Simulation summary

When MgIr2Zn5 (P4/mmm) is calculated with a learned potential, Reuss's bound at 300 K, on a structure that the potential relaxed and DFT didn't, the MLFF Reuss bound on the bulk modulus at T = 300 K is 133.2 GPa.
When CsK2As (Fm-3m) is calculated with a learned potential, Reuss's bound at 300 K, on a structure that the potential relaxed and DFT didn't, the MLFF Reuss bound on the bulk modulus at T = 300 K is 12.2 GPa.